DFT results

compound, system, functional, remark, work function of the uncoated surface [eV]
bare Cu(100), "ordered monolayer of the thiol C10H5F17S (R-SH → RS* + ½ H2, R = 1H,1H,2H,2H-perfluorodecyl), 3.16 molecules per nm², 1 per cell", rev-vdW-DF2, not checked against measurements, 4.81
clean Mo(110), "ordered monolayer of the phosphonic acid C4H11O3P (R-PO(OH)2 → RPO3H* + ½ H2, R = butyl), 4.09 molecules per nm², 2 per cell", optB88-vdW on rev-vdW-DF2 geometries, not checked against measurements; noisy by about 0.05 eV, 4.85